{"compound": "ScTiCu4Al2", "space_group": "P4/mmm, No. 123", "system": "neutral Cu_{Al} center (8-fold site), 32-atom cell", "method": "DFT-PBEsol", "average DOS within approximately ±0.4 eV of the Fermi level [states/eV per atom]": 0.373}
{"compound": "Ni6AgS8", "space_group": "R-3, No. 148", "system": "neutral V_{S} center (next to 1 Ag and 3 Ni), 30-atom cell", "method": "DFT-r2SCAN", "average DOS within approximately ±0.4 eV of the Fermi level [states/eV per atom]": 0.538}
{"compound": "Sr3Pd4Sb4", "space_group": "Immm, No. 71", "system": "neutral V_{Sb} center (5-fold site), 33-atom cell", "method": "r2SCAN+SOC", "average DOS within approximately ±0.4 eV of the Fermi level [states/eV per atom]": 0.467}
{"compound": "RhPt4Al5", "space_group": "P4/m, No. 83", "system": "neutral V_{Al} center (14-fold site), 30-atom cell", "method": "DFT-r2SCAN", "average DOS within approximately ±0.4 eV of the Fermi level [states/eV per atom]": 0.411}
{"compound": "Hf12Ga3SiC8", "space_group": "P31m, No. 157", "system": "close pair", "method": "DFT-PBEsol", "average DOS within approximately ±0.4 eV of the Fermi level [states/eV per atom]": 0.260, "pair interaction energy (negative = attractive) [eV]": -0.501}
{"compound": "FeCuGe4", "space_group": "Fmmm, No. 69", "system": "Cr_{Fe} center, 1 in 4", "method": "MS-PBEl", "average DOS within approximately ±0.4 eV of the Fermi level [states/eV per atom]": 0.453}
{"compound": "Ni10PbSiAs2", "space_group": "I4/mmm", "method": "rev-vdW-DF2", "average DOS within approximately ±0.4 eV of the Fermi level [states/eV per atom]": 0.564}
{"compound": "ordered HfSe1.5Te0.5", "space_group": "C2/m, No. 12", "system": "neutral O_{i} center, 24-atom cell", "method": "OFR2", "average DOS within approximately ±0.4 eV of the Fermi level [states/eV per atom]": 0.079}
{"compound": "Hf3Ru2Ga", "space_group": "P4/mmm, No. 123", "method": "HISS", "average DOS within approximately ±0.4 eV of the Fermi level [states/eV per atom]": 0.449}
{"compound": "Ni2Pt2AlSi7", "space_group": "Fmm2, No. 42", "method": "DFT-PBEsol", "average DOS within approximately ±0.4 eV of the Fermi level [states/eV per atom]": 0.211}
{"compound": "Ta3S4", "space_group": "P63/m, No. 176", "method": "DFT-r2SCAN", "average DOS within approximately ±0.4 eV of the Fermi level [states/eV per atom]": 0.370}
{"compound": "La3Te4", "space_group": "I-43d, No. 220", "system": "I_{Te} center, 1 in 16", "method": "optPBE-vdW", "average DOS within approximately ±0.4 eV of the Fermi level [states/eV per atom]": 0.924}
{"compound": "Ti3Hf2C2N3", "space_group": "C2, No. 5", "method": "DFT-r2SCAN", "average DOS within approximately ±0.4 eV of the Fermi level [states/eV per atom]": 0.339}
{"compound": "Hf3TiIn", "space_group": "Cmcm", "method": "DFT-PBEsol", "average DOS within approximately ±0.4 eV of the Fermi level [states/eV per atom]": 1.008, "Voigt–Reuss–Hill shear modulus [GPa]": 49.40, "Hill-averaged Young's modulus [GPa]": 129.2, "Poisson's ratio (Voigt–Reuss–Hill average)": 0.308}
{"compound": "Ir2Rh", "space_group": "Immm, No. 71", "system": "Co_{Rh} center, 1 in 9", "method": "DFT-r2SCAN", "average DOS within approximately ±0.4 eV of the Fermi level [states/eV per atom]": 0.994, "spin polarization near the Fermi level [%]": 4.35, "maximum local spin moment [μ_B]": 1.946}
{"compound": "Ni4Au2Ag3", "space_group": "C2/m, No. 12", "method": "HISS", "average DOS within approximately ±0.4 eV of the Fermi level [states/eV per atom]": 0.222, "spin polarization near the Fermi level [%]": -4.96, "maximum local spin moment [μ_B]": 1.002}
{"compound": "CaPd6Bi", "space_group": "P4/mmm, No. 123", "system": "Sr_{Ca} center, 1 in 4", "method": "MS-B86bl", "average DOS within approximately ±0.4 eV of the Fermi level [states/eV per atom]": 0.566}
{"compound": "HfPo", "space_group": "P63/mmc, No. 194", "method": "DFT-PBEsol", "average DOS within approximately ±0.4 eV of the Fermi level [states/eV per atom]": 0.406}
{"compound": "Hf2TaS4Se2", "space_group": "P3m1, No. 156", "system": "Y_{Ta} center, 1 in 4", "method": "r2SCAN+rVV10", "average DOS within approximately ±0.4 eV of the Fermi level [states/eV per atom]": 0.190}
{"compound": "ZrTiSnSe6", "space_group": "P3m1, No. 156", "system": "Ga_{Sn} center, 1 in 4", "method": "rev-vdW-DF2", "average DOS within approximately ±0.4 eV of the Fermi level [states/eV per atom]": 0.336}
{"compound": "Pd2AgSn", "space_group": "P4/mmm", "system": "Zn substituting for Pd, 1 in 16", "method": "DFT (LDA)", "average DOS within approximately ±0.4 eV of the Fermi level [states/eV per atom]": 0.458}
{"compound": "Zr3O", "space_group": "P6322, No. 182", "system": "Zn_{Zr} center, 1 in 18", "method": "DFT (LDA)", "average DOS within approximately ±0.4 eV of the Fermi level [states/eV per atom]": 0.721}
{"compound": "ordered Ta0.75Nb0.25Co3", "space_group": "P-6m2, No. 187", "method": "DFT-r2SCAN", "average DOS within approximately ±0.4 eV of the Fermi level [states/eV per atom]": 0.883}
{"compound": "Ti6GaSi", "space_group": "P-6m2, No. 187", "system": "As_{Si} center, 1 in 6", "method": "DFT-PBEsol", "average DOS within approximately ±0.4 eV of the Fermi level [states/eV per atom]": 0.988}